{"formula": "amorphous gallium-zinc oxide (1:1 Ga:Zn)", "case": "Zn atom (bonded to 4 O; 3.90 Å from the defect) at interstitial H (charge -1; as H on metal; nearest metals Zn at 1.6 Å, Zn at 1.7 Å, Ga at 3.2 Å, Ga at 3.2 Å and Ga at 3.5 Å)", "xc": "r2SCAN meta-GGA", "remark": "not checked against measurements; a learned potential made the glass; usually not the lowest form at this charge; includes a lasting rearrangement of the glass; without the cell's charged background, about 0.2 eV higher per unit of positive charge; with the core hole its sign may differ", "ΔEB(Zn 1s, initial state) with respect to the pristine-film Zn average [eV]": -0.19, "defect-induced initial-state shift in the Zn 1s binding energy of the same atom [eV]": 0.00}
{"formula": "amorphous indium gallium zinc oxide with an atomic ratio of In:Ga:Zn = 1:3:2", "case": "Zn atom (bonded to 3 O; 3.19 Å from the defect) at an O vacancy (charge 0; the missing O was bonded to 2 In, 1 Ga and 1 Zn; nearest metals In at 1.8 Å, Zn at 1.9 Å, In at 2.3 Å, Zn at 3.2 Å and Ga at 3.2 Å)", "xc": "r2SCAN meta-GGA", "remark": "not checked against measurements; a learned potential made the glass; includes a lasting rearrangement of the glass; with the core hole its sign may differ", "ΔEB(Zn 1s, initial state) with respect to the pristine-film Zn average [eV]": 0.61, "defect-induced initial-state shift in the Zn 1s binding energy of the same atom [eV]": -0.16}
{"formula": "amorphous indium gallium zinc oxide with an atomic ratio of In:Ga:Zn = 5:1:6", "case": "Zn atom (bonded to 4 O; 3.19 Å from the defect) at interstitial H (charge -1; as H on metal; nearest metals Zn at 1.7 Å, Zn at 1.8 Å, Zn at 2.9 Å, Zn at 2.9 Å and In at 3.1 Å)", "xc": "r2SCAN meta-GGA", "remark": "not checked against measurements; a learned potential made the glass; usually not the lowest form at this charge; without the cell's charged background, about 0.2 eV higher per unit of positive charge; with the core hole its sign may differ", "ΔEB(Zn 1s, initial state) with respect to the pristine-film Zn average [eV]": -0.16, "defect-induced initial-state shift in the Zn 1s binding energy of the same atom [eV]": -0.09}
{"formula": "amorphous Ga-Zn oxide (Ga:Zn = 2:1)", "case": "Zn atom (bonded to 4 O; 3.95 Å from the defect) at interstitial H (charge -1; as H on metal; nearest metals Ga at 1.6 Å, Zn at 2.1 Å, Ga at 2.3 Å, Ga at 2.9 Å and Ga at 3.1 Å)", "xc": "r2SCAN meta-GGA", "remark": "not checked against measurements; a learned potential made the glass; usually not the lowest form at this charge; includes a lasting rearrangement of the glass; without the cell's charged background, about 0.2 eV higher per unit of positive charge; with the core hole its sign may differ", "ΔEB(Zn 1s, initial state) with respect to the pristine-film Zn average [eV]": 0.26, "defect-induced initial-state shift in the Zn 1s binding energy of the same atom [eV]": 0.31}
{"formula": "amorphous In-Zn oxide (In:Zn = 1:5)", "case": "Zn atom (bonded to 4 O; 3.91 Å from the defect) at interstitial H (charge +1; as a hydroxyl; nearest metals Zn at 2.3 Å, Zn at 2.3 Å, Zn at 2.6 Å, Zn at 2.6 Å and Zn at 2.7 Å)", "xc": "r2SCAN meta-GGA", "remark": "not checked against measurements; a learned potential made the glass; without the cell's charged background, about 0.2 eV higher per unit of positive charge; with the core hole its sign may differ", "ΔEB(Zn 1s, initial state) with respect to the pristine-film Zn average [eV]": -0.36, "defect-induced initial-state shift in the Zn 1s binding energy of the same atom [eV]": -0.04}
{"formula": "amorphous indium gallium zinc oxide with an atomic ratio of In:Ga:Zn = 2:1:3", "case": "Zn atom (bonded to 3 O; to 4 O without the defect; 1.67 Å from the defect) at an O vacancy holding one H (charge -1; as H on metal; the missing O was bonded to 2 In and 2 Zn; nearest metals Zn at 1.7 Å, In at 1.8 Å, Zn at 2.0 Å, In at 2.4 Å and In at 3.5 Å)", "xc": "r2SCAN meta-GGA", "remark": "not checked against measurements; a learned potential made the glass; it may ionize in a larger cell; metals trap two of the electrons, and in HSE06 such forms are almost never as stable as charge +1; without the cell's charged background, about 0.2 eV higher per unit of positive charge; with the core hole its sign may differ", "ΔEB(Zn 1s, initial state) with respect to the pristine-film Zn average [eV]": 0.65, "defect-induced initial-state shift in the Zn 1s binding energy of the same atom [eV]": 0.52}
{"formula": "amorphous gallium-zinc oxide (1:5 Ga:Zn)", "case": "Zn atom (bonded to 4 O; 2.43 Å from the defect) at an O vacancy holding two H (charge +2; as one H on metal and a hydroxyl; the missing O was bonded to 1 Ga and 3 Zn; nearest metals Ga at 1.7 Å, Zn at 2.1 Å, Zn at 2.1 Å, Zn at 2.3 Å and Zn at 3.4 Å)", "xc": "r2SCAN meta-GGA", "remark": "not checked against measurements; a learned potential made the glass; without the cell's charged background, about 0.2 eV higher per unit of positive charge; with the core hole its sign may differ", "ΔEB(Zn 1s, initial state) with respect to the pristine-film Zn average [eV]": -0.33, "defect-induced initial-state shift in the Zn 1s binding energy of the same atom [eV]": -0.02}